Calculated properties

a mean-field microkinetic model on r²SCAN+rVV10//rev-vdW-DF2 (worse than guessing on published processes) predicts that thermal ALD of Ir on Ir(100) using CpIr(1,3-butadiene) and NH3 (doses: 10 Pa for 2 s then 100 Pa for 10 s, with 5 s purges) (remark: this model missed its lab check; the model has no sink for the precursor's carbon, so any that stays limits growth; self-limited growth) has a net Ir growth per cycle at 400 °C of 0.40 atoms/nm².